{"compound": "LaAgGa2", "space_group": "Cmcm, no. 63", "method": "DFT (r2SCAN)", "DOS at the Fermi level [per eV per atom]": 0.45}
{"compound": "Zr2AuP", "space_group": "R-3m, no. 166", "method": "DFT (r2SCAN)", "DOS at the Fermi level [per eV per atom]": 0.40}
{"compound": "YPd3Sn2", "space_group": "P63/mmc, no. 194", "method": "DFT (r2SCAN)", "DOS at the Fermi level [per eV per atom]": 0.51}
{"compound": "LaAg6Zn6", "space_group": "Immm, no. 71", "method": "DFT (r2SCAN)", "DOS at the Fermi level [per eV per atom]": 0.36}
{"compound": "Ti3TlC", "space_group": "Pm-3m, no. 221", "method": "DFT (r2SCAN)", "DOS at the Fermi level [per eV per atom]": 0.58}
{"compound": "NdCuIn", "space_group": "P-62m", "method": "DFT (r2SCAN)", "DOS at the Fermi level [per eV per atom]": 0.58}
{"compound": "SrAuZn11", "space_group": "C2/m, no. 12", "method": "DFT (r2SCAN)", "DOS at the Fermi level [per eV per atom]": 0.33}
{"compound": "TiPtCuIn", "space_group": "F-43m, no. 216", "method": "DFT (r2SCAN)", "DOS at the Fermi level [per eV per atom]": 0.40}